Calculated properties

Crystal, Space group, Case, Functional, Result, experiment
Co4Si7, R-3m, "(01-18) surface, no spin", r²SCAN, vacuum work function 4.84 eV, -
Y₂MnCoSn₂, "P2₁/m, #11", -, r²SCAN, net magnetic moment μ 0.00 μ_B/atom, -
CaMn2Au4, I4/mmm, -, r²SCAN, shear modulus 33 GPa; E-modulus 90 GPa, -
BaIn₂, "Imma, #74", -, r²SCAN, atomic volume 32.6 A^3/atom, -
Cr₂Ru₂O₁₁, "R3̄c, #167", -, r2SCAN+U+rVV10, "largest local moment 1.05 μB; magnetisation μ0M 0.00 T; lowest energy among non-FM spin configurations, referenced to FM -167 meV per magnetic atom", -
AuCrS₂, "P6₃/mmc, #194", -, r²SCAN, maximum altermagnetic splitting ΔE_max 0.08 eV; average altermagnetic (AM) splitting of opposite-spin bands 0.014 eV; energy by which the lowest altermagnetic ordering is favored over its best non-AM competitor 3.7 meV per magnetic atom, -
Ca₂FeNbO₆, "C2/c, #15", -, r²SCAN, heat of formation -2.84 eV atom⁻¹, -
Co₂SiO₄, "I4̄2d, #122", -, r²SCAN, heat of formation -1.92 eV atom⁻¹, Co2SiO4 (Pnma): formation enthalpy = -336.2 kcal/mol (298 K)
Na2Ni3Cl8, R-3m, -, r2SCAN+U, E(lowest collinear) − E(spin spiral) 0.0 meV per magnetic atom; angle away from parallel or antiparallel alignment for the spiral's nearest rotating spins 0.00 deg; twist rate of the spin spiral 0 ° per nm, -
CuMoS₂, "P2/c, #13", -, r2SCAN+rVV10, heat of formation -0.47 eV atom⁻¹, -
Co₇P₂₅, "R3̄, #148", -, r²SCAN, net magnetic moment μ 0.00 μ_B/atom, -
Y₂HfH₇, "P3̄m1, #164", -, r²SCAN, net magnetic moment μ 0.00 μ_B/atom, -
CoAl2Se4, P-421m, -, r2SCAN+rVV10, mass density 4.36 g/cm3; decomposition energy ΔEd (compound minus competing phases) 29 meV per atom; cohesive energy 4.10 eV atom⁻¹, -
CrPd5Ag4, R-3m, -, r²SCAN, heat of formation -0.08 eV atom⁻¹, -
Ba6Ni3ScHfOsO18, R3m, -, r²SCAN, net magnetic moment μ 0.00 μ_B/atom, -
Fe₂(P₂O₇)Cl₂, "C2, #5", -, r²SCAN, mass density 2.58 g/cm3; decomposition energy ΔEd (compound minus competing phases) 17 meV per atom; cohesive energy 4.88 eV atom⁻¹, -
YTi₃N₅, "Cmcm, #63", compare: mixture, BEEF-vdW against the same mixture relaxed again, formation energy from competing phases (BEEF-vdW) 30 meV per atom, -
TiMnH, P4/nmm, "double counting: fixed, bands: r2scan, kelvin: 600", r2SCAN+DMFT at 600 K with a fixed double counting, relative DMFT spectral weight of the magnetic ions at the poorer gap edge (taken as 0 for no gap or a gap set by a wide band) 0.00 %, -
HgCd₂Te₃(100) surface, "Imm2, #44", -, r²SCAN, E_surf 0.23 J/m², -
Ca₄SiO₂, "P2/m, #10", -, r²SCAN, mass density 2.78 g/cm3; decomposition energy ΔEd (compound minus competing phases) 51 meV per atom; cohesive energy 4.71 eV atom⁻¹; electronic DOS g(EF) 0.00 per eV per atom, -
Cu₃AlP₂, "Pmm2, #25", -, r2SCAN+rVV10, heat of formation -0.28 eV atom⁻¹, -
Ti₃Mn₃Si₂As, "P6̄2m, #189", -, r²SCAN, net magnetic moment μ 0.90 μ_B/atom, -
NiPd₅, "C2/m, #12", -, r²SCAN, calculated band gap 0.00 eV, -
Co₂Ni₆Cu₂H₅, "R3̄m, #166", -, r2SCAN+DMFT at 600 K with a fixed double counting, relative DMFT spectral weight of the magnetic ions at the poorer gap edge (taken as 0 for no gap or a gap set by a wide band) 0.00 %, -
Ti₃ON₃, "I4̄3m, #217", -, r²SCAN, bulk modulus B 176 GPa, -
BiI3-type AsI₃, -, -, r²SCAN, shear modulus 4 GPa; E-modulus 10 GPa, -
ThVC2, P63/mmc, -, r²SCAN, net magnetic moment μ 0.00 μ_B/atom, -
ordered Ba₀.₅Ca₀.₅SnSb₂, "Cm, #8", -, r²SCAN, heat of formation -0.59 eV atom⁻¹, -
AuGa₃O₆, "P2₁/c, #14", -, HSE, net magnetic moment μ 0.00 μ_B/atom, -
SrLa₂ZnO₅, "P2₁/c, #14", -, r²SCAN, atomic volume 14.8 A^3/atom, -
Ni₅As₄, "Pmn2₁, #31", -, r2SCAN+rVV10, net magnetic moment μ 0.00 μ_B/atom, -
ScAl₄Bi₄, "P3̄m1, #164", -, r2SCAN+rVV10, net magnetic moment μ 0.00 μ_B/atom, -